TaNiRhZn (F-43m) was studied in r2SCAN, where its volume-normalized absorption cross section of a small nanosphere in water (400–700 nm) equals 9.6 μm²/μm³ and its volume-normalized absorption cross section of a small nanosphere in water (700–1350 nm) equals 5.6 μm²/μm³.
orthorhombic ZrTi2Te (Cmcm, orthorhombic) was studied in r2SCAN, where its volume-normalized absorption cross section of a small nanosphere in water (400–700 nm) equals 14 μm²/μm³ and its volume-normalized absorption cross section of a small nanosphere in water (700–1350 nm) equals 5.2 μm²/μm³.
Ag3In (I4/mmm) was studied in r2SCAN, where its volume-normalized absorption cross section of a small nanosphere in water (400–700 nm) equals 18 μm²/μm³ and its volume-normalized absorption cross section of a small nanosphere in water (700–1350 nm) equals 1.8 μm²/μm³.
Within r²SCAN+rVV10, monoclinic AgS4 (C2/m, monoclinic) is found to have a volume-normalized absorption cross section of a small nanosphere in water (400–700 nm) of 11 μm²/μm³ and a volume-normalized absorption cross section of a small nanosphere in water (700–1350 nm) of 14 μm²/μm³.
Within r2SCAN, orthorhombic La4NS3 (Cmmm, orthorhombic) is found to have a volume-normalized absorption cross section of a small nanosphere in water (400–700 nm) of 24 μm²/μm³ and a volume-normalized absorption cross section of a small nanosphere in water (700–1350 nm) of 19 μm²/μm³.
monoclinic Mg3Au4Al7 (C2/m, monoclinic) was studied in r2SCAN, where its volume-normalized absorption cross section of a small nanosphere in water (400–700 nm) equals 11 μm²/μm³ and its volume-normalized absorption cross section of a small nanosphere in water (700–1350 nm) equals 3.1 μm²/μm³.
Within r2SCAN, cubic YRh7 (Fm-3m, cubic) is found to have a volume-normalized absorption cross section of a small nanosphere in water (400–700 nm) of 10 μm²/μm³ and a volume-normalized absorption cross section of a small nanosphere in water (700–1350 nm) of 1.8 μm²/μm³.
Within r2SCAN, orthorhombic Zr3Ni4Ge4 (Immm, orthorhombic) is found to have a volume-normalized absorption cross section of a small nanosphere in water (400–700 nm) of 13 μm²/μm³ and a volume-normalized absorption cross section of a small nanosphere in water (700–1350 nm) of 4.5 μm²/μm³.